Computed values

Cu$_{2}$InAlO$_{4}$ (space group P2/m, #10), ε$_{biax}$ = -0.5% in the (100) plane
functional: PBEsol+U
average electron effective mass: 0.48 m_0

O3PbPt (space group #63)
functional: GGA-PBEsol
remark: doubtful: the gap is so narrow that the bands may be inverted
average electron effective mass: 0.77 m_0

AlGaS2Se (space group Cmc21), +1.6% biaxial strain in the (010) plane, other dimensions held
functional: HSE06+D3
average electron effective mass: 0.43 m_0

Al4ZrGeS10 (space group Amm2), -0.5% biaxial strain in the (100) plane
functional: GLLB-SC
remark: doubtful
average electron effective mass: 1.07 m_0

RbCdCO$_{3}$F (space group P$\bar{6}$m2, #187)
functional: PBEsol+D3(BJ)
average electron effective mass: 0.40 m_0

AuScTe$_{2}$ (space group I$\bar{4}$2d, #122)
functional: r²SCAN
average electron effective mass: 0.66 m_0

C$_{50}$H$_{56}$F$_{4}$N$_{4}$S$_{2}$ (space group P$\bar{1}$, #2)
functional: HSE06+D3(BJ)
average electron effective mass: 1.82 m_0

NaSrHfNbO$_{6}$ (space group F$\bar{4}$3m, #216)
functional: GGA-PBEsol
average electron effective mass: 0.48 m_0